Pt3Ni5 (R3m, rhombohedral) by MACE-MPA-0 (machine-learned potential) → bulk modulus 221 GPa
Y2Cu3AlGa (Cm, monoclinic) by r2SCAN → formation energy -0.41 eV per atom